Computed values

Task: estimate the rev-vdW-DF2//r2SCAN+rVV10 result for the reaction [C6H5N]H* + Ru(EtCp)2 → [C6H5N]Ru(EtCp)* + EtCpH (Ru(EtCp)2 = bis(ethylcyclopentadienyl)ruthenium) at a full inhibitor layer of aniline (bound by aniline → C6H6N* + ½ H2; 2.7 per nm²) on clean W(110) (1.48 nm² surface unit cell) (remark: not checked against measurements).
Answer: transition-state energy (relative to the separated reactants) 2.50 eV, activation barrier (from the adsorbed state) 3.37 eV and reaction energy (from the separated reactants to the adsorbed products) 2.46 eV

Q: What does rev-vdW-DF2//r2SCAN+rVV10 give for the reaction [C4H12NSi]* + Ru(tmm)(CO)3 → [C4H12NSi]Ru(tmm)(CO)2* + CO (Ru(tmm)(CO)3 = tricarbonyl(trimethylenemethane)ruthenium) at a full inhibitor layer of bis(dimethylamino)dimethylsilane (bound by SiMe2(NMe2)2 + H* → SiC4H12N* + C2H7N; 2.0 per nm²) on amorphous MoO3 with 4.1 OH per nm² (a model of molybdenum's native oxide) (1.46 nm² cell) (remark: not checked against measurements; an unconfirmed saddle; one patch of a glass that a learned potential made)?
A: The transition-state energy (relative to the separated reactants) is 1.27 eV and the activation barrier (from the adsorbed state) is 1.71 eV.

Q: What does rev-vdW-DF2//r2SCAN+rVV10 give for the reaction Ru(tmm)(CO)3 → Ru(tmm)(CO)3* (between the inhibitors; Ru(tmm)(CO)3 = tricarbonyl(trimethylenemethane)ruthenium) at a full inhibitor layer of (dimethylamino)dimethyl(octyl)silane (bound by SiMe2(nOct)(NMe2) → SiC12H28N* + ½ H2; 1.9 per nm²) on clean Ru(0001) (1.57 nm² surface unit cell) (remark: not checked against measurements; the top may be a constrained point on the way into the layer)?
A: The transition-state energy (relative to the separated reactants) is -0.16 eV and the activation barrier (from the adsorbed state) is 0.68 eV.

Task: estimate the r2SCAN+rVV10 result for the reaction [C8H17S]* + Hf(NMe2)4 → NMe2* + [C8H17S]Hf(NMe2)3 (Hf(NMe2)4 = tetrakis(dimethylamido)hafnium) at a full inhibitor layer of 1-octanethiol (bound by OctSH + OH* → C8H17S* + H2O; 4.2 per nm²), less one molecule per cell, on amorphous HfO2 with 6.7 OH per nm² (1.19 nm² cell) (remark: not checked against measurements; from a constrained structure, not a true saddle; one patch of a glass that a learned potential made; the products lie above the transition state).
Answer: transition-state energy (relative to the separated reactants) -0.17 eV

Task: estimate the r2SCAN+rVV10 result for the reaction [C6H6N]* + MoO2Cl2 → Cl* + [C6H6N]MoO2Cl at a full inhibitor layer of aniline (bound by aniline → C6H6N* + ½ H2; 3.7 per nm²) on bare Cu(110) (1.08 nm² cell) (remark: not checked against measurements; from a constrained structure, not a true saddle; the top may be a constrained point on the way into the layer).
Answer: transition-state energy (relative to the separated reactants) -0.39 eV

Task: estimate the rev-vdW-DF2//r2SCAN+rVV10 result for the reaction N-[C6H12BO2]* + Hf(NMe2)4 → N-Hf(NMe2)3* + [C6H12BO2]NMe2 (Hf(NMe2)4 = tetrakis(dimethylamido)hafnium) at a full inhibitor layer of pinacolborane (bound by HBpin + H* → BC6H12O2* + H2; 1.7 per nm²) on amorphous Si₃N₄ surface with 4.3 NH₂ nm⁻² and 4.3 NH nm⁻² (1.16 nm² surface unit cell) (remark: not checked against measurements; its edge-sharing tetrahedra may be unusually reactive; one patch of a glass that a learned potential made; the slab has a lower form).
Answer: transition-state energy (relative to the separated reactants) 1.42 eV, activation barrier (from the adsorbed state) 2.18 eV, reaction energy (from the separated reactants to the adsorbed products) 0.76 eV and reaction energy (from the separated reactants to the separated products) -0.21 eV

Q: What does rev-vdW-DF2//r2SCAN+rVV10 give for the reaction GaMe3 → C3H8Ga* + H* (by C-H scission, on the surface's metal atoms; GaMe3 = trimethylgallium) at a full inhibitor layer of aniline (bound by aniline → C6H6N* + ½ H2; 4.5 per nm²) on bare TiN(100) slab (1.78 nm² surface unit cell) (remark: not checked against measurements; from a constrained structure, not a true saddle)?
A: The transition-state energy (relative to the separated reactants) is 1.69 eV, the activation barrier (from the adsorbed state) is 2.07 eV and the shift of the transition-state energy by the inhibitor (inhibited less uninhibited surface, each at its best site) is 1.06 eV.

Task: estimate the r2SCAN+rVV10 result for the reaction O-[C3H9Si]* + Ru(EtCp)2 → O-Ru(EtCp)* + [C3H9Si]EtCp (Ru(EtCp)2 = bis(ethylcyclopentadienyl)ruthenium) at a full inhibitor layer of (dimethylamino)trimethylsilane (bound by SiMe3(NMe2) + H* → SiC3H9* + C2H7N; 2.3 per nm²) on hydroxylated rutile SnO2(110), with 4.7 terminal OH and 4.7 bridging OH per nm² (1.29 nm² cell) (remark: not checked against measurements; from a constrained structure, not a true saddle; sensitive to the slab's thickness).
Answer: transition-state energy (relative to the separated reactants) 5.43 eV and activation barrier (from the adsorbed state) 5.94 eV

Task: estimate the optB88-vdW//r2SCAN+rVV10 result for the reaction O-[C3H9Si]* + HfCl4 → O-HfCl3* + [C3H9Si]Cl at a full inhibitor layer of (dimethylamino)trimethylsilane (bound by SiMe3(NMe2) + H* → SiC3H9* + C2H7N; 2.5 per nm²), less one molecule per cell, on α-cristobalite SiO₂(101) surface with a single-silanol density of 4.9 nm⁻² (1.63 nm² surface unit cell) (remark: not checked against measurements).
Answer: transition-state energy (relative to the separated reactants) 0.90 eV, activation barrier (from the adsorbed state) 2.10 eV, reaction energy (from the separated reactants to the adsorbed products) -0.86 eV and reaction energy (from the separated reactants to the separated products) -0.03 eV

Q: What does HSE06-D3(BJ)//r2SCAN+rVV10 give for the reaction C4H9S* + H2O → BuSH + OH* at a full inhibitor layer of butanethiol (bound by BuSH + OH* → C4H9S* + H2O; 5.7 per nm²) on OH-covered wurtzite CoO(0001) (5.7 bridging OH/nm²) as a model for the native oxide on Co (1.40 nm² surface unit cell) (remark: r2SCAN+rVV10 missed its lab check on layers' densities and losses)?
A: The transition-state energy (relative to the separated reactants) is 0.26 eV, the reaction energy (from the separated reactants to the adsorbed products) is 0.10 eV, the reaction energy (from the separated reactants to the separated products) is 1.58 eV, the reaction energy (from the separated reactants to the separated products, with the surface annealed) is 0.90 eV and the desorption energy of the gaseous product is 1.48 eV.

Q: What does optB88-vdW//r2SCAN+rVV10 give for the reaction [C4H12NSi]* + Hf(NMe2)4 → NMe2* + [C4H12NSi]Hf(NMe2)3* (Hf(NMe2)4 = tetrakis(dimethylamido)hafnium) at a full inhibitor layer of (dimethylamino)trimethylsilane (bound by SiMe3(NMe2) → SiC4H12N* + CH3*; 1.1 per nm²) on bare WC(0001) with W termination (0.88 nm² surface unit cell) (remark: not checked against measurements; from a constrained structure, not a true saddle)?
A: The transition-state energy (relative to the separated reactants) is 2.43 eV and the activation barrier (from the adsorbed state) is 3.65 eV.

Q: What does rev-vdW-DF2//r2SCAN+rVV10 give for the reaction Ru(EtCp)2 → Ru(EtCp)* + EtCp* (Ru(EtCp)2 = bis(ethylcyclopentadienyl)ruthenium) at a full inhibitor layer of butanethiol (bound by BuSH → C4H9S* + H*; 4.4 per nm²) on bare NiSi(010) surface, indexed in Pnma with b as the shortest axis (1.13 nm² surface unit cell) (remark: not checked against measurements; a structure isn't fully relaxed; a surface atom is drawn up, over an unknown barrier; from a constrained structure, not a true saddle; other bonds change too; the inhibitors move aside, over an unknown barrier; the slab has a lower form)?
A: The transition-state energy (relative to the separated reactants) is 5.72 eV, the activation barrier (from the adsorbed state) is 6.43 eV and the shift of the transition-state energy by the inhibitor (inhibited less uninhibited surface, each at its best site) is 7.23 eV.

Q: What does HSE06-D3(BJ)//r2SCAN+rVV10 give for the reaction [C6H6N]* + Ru(tmm)(CO)3 → [C6H6N]Ru(tmm)(CO)2* + CO (Ru(tmm)(CO)3 = tricarbonyl(trimethylenemethane)ruthenium) at a full inhibitor layer of aniline (bound by aniline → C6H6N* + H*; 2.7 per nm²) on pristine amorphous Al₂O₃ (1.11 nm² surface unit cell) (remark: not checked against measurements; an unconfirmed saddle; one patch of a glass that a learned potential made)?
A: The transition-state energy (relative to the separated reactants) is 1.20 eV and the activation barrier (from the adsorbed state) is 2.28 eV.

Q: What does rev-vdW-DF2//r2SCAN+rVV10 give for the reaction O-[C3H9Si]* + HfCl4 → O-HfCl3* + [C3H9Si]Cl at a full inhibitor layer of (dimethylamino)trimethylsilane (bound by SiMe3(NMe2) + H* → SiC3H9* + C2H7N; 3.4 per nm²) on OH/H-terminated Si(100)-(2×1) (one of each per dimer, all OH on the same side of the dimer row) (1.18 nm² surface unit cell) (remark: not checked against measurements; from a constrained structure, not a true saddle)?
A: The transition-state energy (relative to the separated reactants) is 3.16 eV and the activation barrier (from the adsorbed state) is 3.44 eV.

Q: What does r2SCAN+rVV10 give for the reaction MoH(C5H5)2* + H2 → MoH2(C5H5)* + CpH on a-TiO₂/O-MoH(C₅H₅)₂* with 4.1 OH nm⁻², formed via O-H* + MoCp2H2 → O-MoH(C₅H₅)₂* + H₂ (1.46 nm² surface unit cell) (remark: not checked against measurements; a lower path may exist; one patch of a glass that a learned potential made; the reference surface relaxed to a lower form; the surface rearranged as it relaxed)?
A: The transition-state energy (relative to the separated reactants) is 1.56 eV.

Task: estimate the RPBE//r2SCAN+rVV10 result for the reaction MoO2(acac)2 → C10H13MoO6* + H* (by C-H scission, with the H going to the surface's N; MoO2(acac)2 = bis(acetylacetonato)dioxomolybdenum) on bare cubic TaN(100), distorted (1.54 nm² cell) (remark: r2SCAN+rVV10 missed its lab check on barriers; a structure isn't fully relaxed; crowded by its periodic images; its electronic state is in doubt; other bonds change too; the ideal slab's distortion is peculiar to this cell).
Answer: transition-state energy (relative to the separated reactants) -2.57 eV